Calculated properties

Mg₆Pb₂Si (magnesium lead silicide) (Immm, #71); HSE06; theoretical band gap Eg 0.25 eV
Cs₂TlInTe₄ (cesium thallium indium telluride) (I-42m, #121); r2SCAN+rVV10; mass density 5.81 g/cm³; cohesive energy per atom 2.88 eV/atom
SrCuIO6 (R3); r2SCAN+rVV10; theoretical smallest direct band-gap energy Eg,dir 1.77 eV
Ba₃TiS₅ (barium titanium sulfide) (I4/mcm, #140); r2SCAN+rVV10; total magnetic moment per atom 0.00 μ_B/atom
W3BP2 (Fdd2); PBE; mass density 12.76 g/cm³; formation energy ΔEcp relative to the most competing phases 82 meV/atom; cohesive energy per atom 6.72 eV/atom; total density of states (TDOS) at EF 0.37 per eV per atom
Bi₂MnGaO₆ (bismuth manganese gallium oxide) (Cm, #8); r2SCAN+U+rVV10; mass density 8.25 g/cm³
H3 Si1 (P2₁/c, #14); r2SCAN+D3; E_form 0.02 eV/atom
double perovskite Ca₂GaTaO₆; HSE06; theoretical band gap Eg 6.08 eV